Calculated properties

| Compound | Space group | System | Functional | Remark | E_f [eV] |
|---|---|---|---|---|---|
| Li4Ca3Si2N6 | C2/m | neutral N interstitial, 30-atom cell, from the pure elements | PBEsol | - | 2.25 |
| Fe4RhPt | F-43m, cubic | neutral iron antisite on the rhodium site (Fe_Rh), 24-atom cell, from the pure elements | PBEsol | - | 0.41 |
| RuZnSn4 | I4/mcm | neutral Sn-on-Zn antisite, 24-atom cell, from the pure elements | PET-MAD-S 1.6 (machine-learned potential) | - | 1.31 |
| RuIr3O8 | Immm | neutral O vacancy (site 1 of 3), 24-atom cell, from the pure elements | PBEsol | - | 3.69 |
| AgAl2Te4 | P-42m, tetragonal | neutral tellurium interstitial (Te_i), 28-atom cell, from the pure elements | PBEsol | - | 0.71 |
| H4MnPO5F | P-1 | neutral H vacancy (site 3 of 4), 24-atom cell, from the pure elements | HSE06 | doubtful: it includes the strain energy of another functional's geometry | 1.95 |
| Cu11Sb3 | Pm, monoclinic | neutral copper antisite on the antimony site (Cu_Sb) (site 1 of 3), 28-atom cell, Cu-rich | r2SCAN | - | 0.35 |
| CaSiF6 | R-3 | neutral O interstitial, 32-atom cell, from the pure elements | r2SCAN | - | 2.60 |
| Nb2In | I4/mmm, tetragonal | neutral missing indium atom (V_In), 27-atom cell, Nb-rich | PET-OMAD-S (machine-learned potential) | - | 3.07 |
| Ca2Cu4ZnSi3 | P-4m2, tetragonal | neutral missing silicon atom (V_Si) (4-fold site), 30-atom cell, from the pure elements | r2SCAN | - | 1.88 |
| UIrSi3 | I4mm, tetragonal | neutral silicon antisite on the iridium site (Si_Ir), 25-atom cell, from the pure elements | PBEsol | - | 3.17 |
| Hf2CSn | R-3m | neutral Hf interstitial, 28-atom cell, from the pure elements | r2SCAN+SOC | doubtful: it includes the strain energy of another functional's geometry | 4.50 |
| YOs2Si2 | I4/mmm, tetragonal | neutral missing silicon atom (V_Si), 25-atom cell, from the pure elements | HSE06 | doubtful: it includes the strain energy of another functional's geometry | 5.24 |
| Y5NiPb3 | P63/mcm | neutral Y-on-Pb antisite, 36-atom cell, from the pure elements | LDA | doubtful: it includes the strain energy of another functional's geometry | 2.30 |
| SrCo3B2 | P6/mmm, hexagonal | neutral missing boron atom (V_B), 36-atom cell, from the pure elements | r2SCAN+rVV10 | - | 2.27 |
| Sc5Al3N8 | P4mm, tetragonal | neutral missing scandium atom (V_Sc) (site 3 of 4), 32-atom cell, from the pure elements | rSCAN | doubtful: it includes the strain energy of another functional's geometry | 9.74 |